Computed values

crystal	symmetry	case	theory	remark	substitution energy E_sub [eV]
InMgSc2	Fm-3m	point defect Ca_Mg, substitution level 1/8	HSE06	-	1.17
AlO4V	F-43m	point defect Pb_Al, substitution level 1/8	HSE06	doubtful: it includes the strain energy of another functional's geometry	6.87
CaH3Rb	Pm-3m	point defect Ag_Ca, substitution level 1/8	LAK	doubtful: it includes the strain energy of another functional's geometry	4.11
CrFeY2	R3m	point defect Ni_Cr, substitution level 1/7	r²SCAN+rVV10	-	-0.75
Hf2Ni3Pt3	P63/mmc	point defect Y_Hf (site 2 of 2), substitution level 1/12	HSE06	-	0.33
Al9CoMoNb	P312	point defect Ag_Al (site 3 of 4), substitution level 1/27	LDA	doubtful: it includes the strain energy of another functional's geometry	0.98
Cu3In	P63/mmc	point defect Sn_In, substitution level 1/6	r2SCAN	-	0.11
F8Ni2SrZn	Cmmm	point defect S_F (next to 2 Ni and 1 Zn), substitution level 1/32	PBEsol	-	3.33
Au3Cu2	I4/mmm	point defect Fe_Cu, substitution level 1/10	HSE06	doubtful: it includes the strain energy of another functional's geometry	0.37
O7WY3	C2221	point defect S_O (site 2 of 5), substitution level 1/28	vdW-DF2	doubtful: it includes the strain energy of another functional's geometry	4.85
kesterite-type Cu2Se4SnZn	-	point defect Cr_Cu (site 1 of 2), substitution level 1/8	r2SCAN	-	0.25
wurtzite-derived GeMgN2	-	point defect Pd_Ge, substitution level 1/8	r2SCAN	-	5.69
Hf2Si	I4/mcm	point defect Nb_Hf, substitution level 1/16	r²SCAN+D3(BJ)+SOC	doubtful: it includes the strain energy of another functional's geometry	0.17
Heusler AlPd2Ti	Fm-3m	point defect Sc_Ti, substitution level 1/8	LDA	doubtful: it includes the strain energy of another functional's geometry	-0.88
Ge3Te4	R-3m	Sn substituting for Ge (site 1 of 2), 1 in 12	LDA	doubtful: it includes the strain energy of another functional's geometry	-0.23
HfGeO4	I41/a	Au substituting for Ge, 1 in 4	WC	doubtful: it includes the strain energy of another functional's geometry	7.07